{"compound": "K2RuO2F4", "space_group": "C2/m", "system": "neutral H interstitial (H_i), cell size N_atoms = 36", "method": "AK13", "net spin moment of the cell [μB]": 0.999, "largest spin moment on one atom [μB]": 0.642}
{"compound": "ZrTa2MoS8", "space_group": "Pmm2", "system": "neutral Mo antisite on the Ta site (Mo_Ta) (site 2 of 2), cell size N_atoms = 24", "method": "r2SCAN+rVV10", "mean outward shift of the defect site's first shell of neighbours [Å]": -0.028, "largest shift of a host atom [Å]": 0.029}
{"compound": "Ag2ZnSiO4", "space_group": "Pc", "system": "Cd-on-Zn substitution (Cd_Zn), 1-in-4 replacement", "method": "HSE06", "calculated widest gap near the Fermi level [eV]": 2.083, "calculated gap between filled and empty levels [eV]": 2.083}
{"compound": "AgSb3", "space_group": "R-3m", "system": "(10-10) face, 12.1 Å thick film", "method": "PBEsol", "density of states within about 0.2 eV of the Fermi level [states/eV per atom]": 0.393}
{"compound": "In2Cu2Sn", "space_group": "C2/c", "method": "PET-MAD-S 1.6 (machine-learned potential)", "formation energy [eV/atom]": 0.0}
{"compound": "Li2GeZrSe4", "space_group": "P2/m", "method": "HSE06", "calculated widest gap near the Fermi level [eV]": 0.393, "calculated gap between filled and empty levels [eV]": 0.393}
{"compound": "Pd5Ag", "space_group": "P4/mmm", "method": "PET-MAD-S 1.6 (machine-learned potential)", "volume [Å³/atom]": 15}
{"compound": "Na2LaTlI6", "space_group": "R3", "system": "neutral vacancy on the Na sublattice (V_Na) (site 2 of 2), cell size N_atoms = 30", "method": "r2SCAN", "mean outward shift of the defect site's first shell of neighbours [Å]": 0.026, "largest shift of a host atom [Å]": 0.261}
{"compound": "CdGaSbTe", "space_group": "R3m", "system": "Sn-on-Ga substitution (Sn_Ga), 1-in-7 replacement", "method": "r2SCAN", "remark": "doubtful", "substitution energy [eV]": 1.0}
{"compound": "NaMoF6", "space_group": "Fm-3m", "method": "r2SCAN", "lattice constant a [Å]": 8.272, "density [g/cm³]": 2.733, "mean distance to the nearest neighbour [Å]": 1.935, "shortest distance between two atoms [Å]": 1.891, "experiment": "a = 8.15 Å (cubic, NaSbF6 type, X-ray powder diffraction)"}
{"compound": "Ta4AlC3 MAX phase", "system": "Fe-on-Ta substitution (Fe_Ta) (3-fold site), 12.5% Fe doping", "method": "PBEsol", "density of states within about 0.4 eV of the Fermi level [states/eV per atom]": 0.261}
{"compound": "Nb4V2Mo3", "space_group": "P-3m1", "system": "(10-10) face, 7.8 Å thick film", "method": "r2SCAN", "surface energy [J/m2]": 2.8}